DFT results

At the hybrid DFT (HSE06) level, the bismuth titanium aluminum oxide BiTiAl2O6 (R3, No. 146) shows a calculated VBM–CBM gap of 0.00 eV.
When Mg0.5Zn0.5O (alloy) is measured, the band gap is 4.5 eV (film). According to HSE06@PBE, ordered Mg0.5Zn0.5O (Pmn2_1, No. 31) (-0.5% (001) biaxial strain) has a calculated VBM–CBM gap of 3.53 eV.
According to r²SCAN+D3(BJ), defect chalcopyrite Ga2CdTe4 (biaxially strained by +3.6% in the (001) plane, cell otherwise fixed) has a calculated VBM–CBM gap of 1.46 eV.
Experiment gives ZnCu (Pm-3m) a band gap of 0 eV (metallic, no gap). According to PW91, beta-brass (ZnCu) (Pm-3m, No. 221) has a calculated VBM–CBM gap of 0.00 eV.